1. trigonal Br6CsGeSc (P312): r2SCAN length of lattice vector a 7.074 Å, cell length c 8.176 Å, crystallographic density Dx 3.420 g/cm^3, average nearest-neighbor distance 2.786 Å, minimum distance between any two atoms 2.663 Å
2. rhombohedral CHfSZr (R3m), neutral S vacancy, supercell of 28 atoms: HSE06 electronic density of states near the Fermi level (within about 0.4 eV) 0.175 states/eV per atom
3. monoclinic NiPd2Te4 (C2/m): r2SCAN enthalpy of formation -0.28 eV per atom
4. monoclinic Se8SnV2Zr (C2), sheet, 2 layers thick: HSE06+D3(BJ) maximum site-projected spin moment 1.298 Bohr magnetons
5. hexagonal HgRb6S4 (P63mc), N on the S site (8-fold site), on 1 of 16 sublattice sites: PBEsol substitutional energy 4.81 eV
6. CsTiSeS2 (P-1), (110) surface, 13.7 Å film: r2SCAN calculated E_gap 0.52 eV
7. triclinic GeSn2Te4 (P-1): LDA electronic density of states near the Fermi level (within about 0.4 eV) 0.413 states/eV per atom
8. triclinic Cd3Hg4STe6 (P1), Zn on the Hg site (site 2 of 4), on 1 of 8 sublattice sites: HSE06 (remark: doubtful: it includes the strain energy of another functional's geometry) substitutional energy -0.67 eV
9. hcp Ru (P63/mmc), under +1.6% of biaxial strain in the (0001) plane: r2SCAN-L electronic density of states near the Fermi level (within about 0.4 eV) 0.846 states/eV per atom
10. SrOs2O6 (P-31m), (10-11) surface, 13.6 Å film: r2SCAN+D3(BJ) WF 4.35 eV
11. tetragonal Hf2NNiZn (P4/nmm), (100) surface plane, 13.6 Å thick film: r2SCAN+rVV10 (remark: doubtful: it includes the strain energy of another functional's geometry) surface energy 2.01 J m⁻²
12. IrRhCuSi (F-43m), neutral Cu-on-Rh antisite, 32-atom cell, from the pure elements: PET-OMat-S (machine-learned potential) E_form 0.89 eV
13. Rb2MnI6 (Fm-3m): PBEsol average volume per atom 37.6 Å^3/atom
14. monoclinic Nb10Ti (C2/m), (001) surface plane, 12.3 Å thick film: PBEsol surface energy 2.64 J m⁻²
15. trigonal GaSc3Zn2 (P-3m1), (11-20) surface plane, 4.7 Å thick film: HSE06 (remark: doubtful: it includes the strain energy of another functional's geometry) surface energy 1.45 J m⁻²
16. hexagonal HfMoN3Zr (P-6m2), Ta on the Zr site (site 1 of 2), on 1 of 8 sublattice sites: HSE06 electronic density of states near the Fermi level (within about 0.4 eV) 0.394 states/eV per atom
17. orthorhombic CCr4N3Nb4 (Amm2), O on the N site (site 2 of 2), on 1 of 6 sublattice sites: LDA electronic density of states near the Fermi level (within about 0.4 eV) 0.406 states/eV per atom
18. cubic MnV3 (Fm-3m): PBEsol electronic density of states near the Fermi level (within about 0.2 eV) 1.005 states/eV per atom, avg. Fermi velocity vF 4.179 10⁵ m/s
19. Pb2Sn2SeTe3 (R-3m), (10-10) surface, 6.4 Å film: HSE12 calculated E_gap 0.57 eV
20. Sc3S4 (I4/mmm), neutral S vacancy (4-fold site), 35-atom cell, Sc-rich: HSE06 (remark: doubtful: it includes the strain energy of another functional's geometry) E_form 0.87 eV
21. monoclinic Ge2HfSi6Ti3 (C2), As on the Ge site (10-fold site), on 1 of 6 sublattice sites: SOGGA11 electronic density of states near the Fermi level (within about 0.4 eV) 0.345 states/eV per atom
22. Ra2MgSb2 (Ibam), K substituting for Ra, 1 in 12: r2SCAN length of lattice vector a 7.635 Å, lattice constant b 14.76 Å, cell length c 7.167 Å, doped-site bond distance d_avg, averaged over the 8 nearest neighbours 3.759 Å, change in average atomic volume -0.502 %
23. trigonal B2Ta (P-3m1), Al on the Ta site, on 1 of 18 sublattice sites: mBEEF (remark: doubtful: it includes the strain energy of another functional's geometry) substitutional energy 1.75 eV
24. BaAg3Sn (I4mm), Zn substituting for Ag (5-fold site), 1 in 15: r2SCAN length of lattice vector a 4.993 Å, cell length c 10.40 Å, doped-site bond distance d_avg, averaged over the 5 nearest neighbours 2.633 Å, change in average atomic volume -0.715 %